formula & case & method & remark & result \\
\hline
h-BN-like bulk Al0.75Sc0.25N (layers kept flat) with 4.17% cation-site Si and 4.17% anion-site C substitution & stress-free, one quasi-random Al34Sc12Si2C2N46 cell & r²SCAN+rVV10 & - & mean Bader charge of Al 2.51 e; mean Bader charge of Sc 1.88 e; mean Bader charge of Si 3.09 e; mean Bader charge of N -2.35 e; mean Bader charge of C -3.03 e \\
Y-substituted AlN in the layered hexagonal phase, kept flat, with Y at 8.33% cation-site occupancy & clamped to the wurtzite phase's (0001) plane at -3% biaxial strain, one quasi-random Al44Y4N48 cell & r²SCAN+rVV10 & - & mean Bader charge of Al 2.49 e; mean Bader charge of Y 2.01 e; mean Bader charge of N -2.45 e \\
rock salt AlN with Sr on 12.5% of the cation sites and Ti on 12.5% of the cation sites & stress-free, one quasi-random Al36Sr6Ti6N48 cell & r²SCAN+rVV10 & - & mean Bader charge of Al 2.50 e; mean Bader charge of Ti 2.04 e; mean Bader charge of Sr 1.41 e; mean Bader charge of N -2.31 e \\
calcium and zirconium co-doped AlN, hexagonal BN-like polymorph with planarity enforced, 8.33% and 8.33% of cation sites respectively & clamped to the wurtzite phase's (0001) plane at -1% biaxial strain, one quasi-random Al40Ca4Zr4N48 cell & r²SCAN+rVV10 & - & mean Bader charge of Al 2.51 e; mean Bader charge of Ca 1.35 e; mean Bader charge of Zr 2.31 e; mean Bader charge of N -2.40 e \\
NaCl-type AlN with 8.33% Be and 8.33% Hf substitution on the cation sublattice & stress-free, one quasi-random Al40Be4Hf4N48 cell & r²SCAN+rVV10 & - & mean Bader charge of Al 2.54 e; mean Bader charge of Hf 2.40 e; mean Bader charge of Be 1.74 e; mean Bader charge of N -2.46 e \\
NaCl-type AlN with 25% Ca and 25% Ge substitution on the cation sublattice & stress-free, one quasi-random Al24Ca12Ge12N48 cell & r²SCAN+rVV10 & - & mean Bader charge of Al 2.50 e; mean Bader charge of Ge 1.99 e; mean Bader charge of Ca 1.44 e; mean Bader charge of N -2.11 e \\
Sr/Ti co-doped zinc-blende AlN (4.17% Sr and 4.17% Ti, as fractions of cation sites) & stress-free, one quasi-random Al44Sr2Ti2N48 cell & r²SCAN+rVV10 & - & mean Bader charge of Al 2.49 e; mean Bader charge of Ti 2.03 e; mean Bader charge of Sr 1.38 e; mean Bader charge of N -2.42 e \\
non-polar orthorhombic Hf0.75Zr0.25O2 (space group Pbcn) doped with 6.25 cat.% Al and charge-balanced by oxygen vacancies on 1.56% of oxygen sites & stress-free, one quasi-random Hf23Zr7Al2O63 cell & r²SCAN+rVV10 & - & mean Bader charge of Al 2.60 e; mean Bader charge of Hf 2.73 e; mean Bader charge of Zr 2.69 e; mean Bader charge of O -1.38 e \\
boron and gadolinium co-doped AlN, hexagonal BN-like polymorph with planarity enforced, 8.33% and 8.33% of cation sites respectively & stress-free, one quasi-random Al40B4Gd4N48 cell & r²SCAN+rVV10 & - & mean Bader charge of Al 2.51 e; mean Bader charge of B 2.23 e; mean Bader charge of Gd 1.86 e; mean Bader charge of N -2.43 e \\
rock salt AlN with Li on 12.5% of the cation sites and Si on 25% of the cation sites & stress-free, one quasi-random Al30Si12Li6N48 cell & r²SCAN+rVV10 & - & mean Bader charge of Al 2.54 e; mean Bader charge of Li 0.87 e; mean Bader charge of Si 3.15 e; mean Bader charge of N -2.48 e \\
NaCl-type AlN with 12.5% Be and 12.5% Sn substitution on the cation sublattice & stress-free, one quasi-random Al36Be6Sn6N48 cell & r²SCAN+rVV10 & - & mean Bader charge of Al 2.54 e; mean Bader charge of Sn 2.29 e; mean Bader charge of Be 1.74 e; mean Bader charge of N -2.41 e \\
zinc and hafnium co-doped AlN, hexagonal BN-like polymorph with planarity enforced, 8.33% and 8.33% of cation sites respectively & clamped to the wurtzite phase's (0001) plane at -1% biaxial strain, one quasi-random Al40Zn4Hf4N48 cell & r²SCAN+rVV10 & - & mean Bader charge of Al 2.52 e; mean Bader charge of Zn 1.11 e; mean Bader charge of Hf 2.32 e; mean Bader charge of N -2.39 e \\
zinc blende Al0.75Sc0.25N with As on 4.17% of the anion sites & stress-free, one quasi-random Al36Sc12N46As2 cell & r²SCAN+rVV10 & - & mean Bader charge of Al 2.47 e; mean Bader charge of Sc 1.88 e; mean Bader charge of N -2.33 e; mean Bader charge of As -2.27 e \\
tetragonal (P42/nmc) HfO2 with Al on 6.25% of the cation sites and H on 3.12% of the anion sites & stress-free, one quasi-random Hf30Al2O62H2 cell & r²SCAN+rVV10 & the tetragonal cell is distorted, and is tetragonal only on average & mean Bader charge of Al 2.59 e; mean Bader charge of Hf 2.73 e; mean Bader charge of O -1.38 e; mean Bader charge of H -0.63 e \\